Calculated properties

When triclinic Ba₂Lu₂O₄Te (P1̄) is calculated with DFT (PBE), the volumetric mass density is 6.71 g cm⁻³, the energy relative to the most stable decomposition products is 45 meV/atom and the cohesion energy is 5.90 eV atom⁻¹.
When KFe2OF5 (P4/mmm) is calculated with r²SCAN+U, the volumetric mass density is 3.58 g cm⁻³.
When Al2VO4(PO4) (Amm2) is calculated with r²SCAN+U, the volumetric mass density is 3.57 g cm⁻³ and the energy relative to the most stable decomposition products is 62 meV/atom.
We ran r²SCAN+rVV10 on tetragonal CoSe (P4/nmm) and found that its volumetric mass density is 6.23 g cm⁻³, its energy relative to the most stable decomposition products is 106 meV/atom, its cohesion energy is 4.04 eV atom⁻¹ and its density of states at the Fermi level is 0.73 per eV per atom. As measured, CoSe (P63/mmc) has a cohesive energy of 721 kJ/mol (heats of formation). As measured, CoSe (phase not stated) has a density of 7.65 g/cm³ (hexagonal).
We ran r²SCAN+U on TlMoF8 (I-4m2) and found that its volumetric mass density is 6.10 g cm⁻³.
When orthorhombic LiMn₃O₆ (Pnnm) is calculated with r²SCAN+U, the volumetric mass density is 4.53 g cm⁻³ and the density of states at the Fermi level is 0.184 per eV per atom.
When tetragonal TlCrF₃ (I4/mcm) is calculated with r²SCAN+U, the volumetric mass density is 6.77 g cm⁻³ and the energy relative to the most stable decomposition products is 32 meV/atom.
We ran r²SCAN+U on tetragonal NaLaVO₄ (P4/nmm) and found that its volumetric mass density is 5.13 g cm⁻³.
When As2O3 (Fdd2) is calculated with r²SCAN+D4, the volumetric mass density is 3.69 g cm⁻³. In the lab, As2O3 (amorphous) shows a density of 3738 kg/m³ (298 K).
When hexagonal LaMn₃Ni₂ (P6/mmm) is calculated with DFT (r2SCAN), the volumetric mass density is 7.07 g cm⁻³, the energy relative to the most stable decomposition products is 44 meV/atom, the cohesion energy is 3.98 eV atom⁻¹ and the density of states at the Fermi level is 0.67 per eV per atom.
When rhombohedral Pb₂LuNbO₆ (R3) is calculated with DFT (r2SCAN), the volumetric mass density is 8.99 g cm⁻³, the energy relative to the most stable decomposition products is 35 meV/atom and the cohesion energy is 5.86 eV atom⁻¹.
We ran DFT (r2SCAN) on W5MoC6 (P-62m) and found that its volumetric mass density is 14.46 g cm⁻³, its energy relative to the most stable decomposition products is 1 meV/atom, its cohesion energy is 7.77 eV atom⁻¹ and its density of states at the Fermi level is 0.15 per eV per atom.
We ran DFT (r2SCAN) on hexagonal TaCo₃B₂ (P6/mmm) and found that its volumetric mass density is 10.88 g cm⁻³, its cohesion energy is 6.08 eV atom⁻¹ and its density of states at the Fermi level is 0.44 per eV per atom.
When tetragonal KMo₂F₆ (I4̄m2) is calculated with r²SCAN+U, the volumetric mass density is 3.50 g cm⁻³.
When cubic gadolinium monotelluride (Pm3̄m) is calculated with DFT (PBE), the volumetric mass density is 8.47 g cm⁻³, the energy relative to the most stable decomposition products is 148 meV/atom, the cohesion energy is 4.34 eV atom⁻¹ and the density of states at the Fermi level is 1.51 per eV per atom.
We ran DFT (r2SCAN) on monoclinic Na₂Pd₂O₃ (P2₁/m) and found that its volumetric mass density is 5.58 g cm⁻³, its energy relative to the most stable decomposition products is 66 meV/atom and its cohesion energy is 3.71 eV atom⁻¹.